r²SCAN+rVV10 predicts that a surface Ir atom (bonded to 9 Ir, and to N of the adsorbate; 0.2 Å above the adsorbate-free surface's top heavy atom) beside intact adsorbed N2 on clean Ir(111) (coverage 0.98 per nm²) has a shortest bond length Ir-Ir of 2.74 Å, a longest bond length Ir-Ir of 2.79 Å and a bond length Ir-N (to the adsorbate) of 1.92 Å.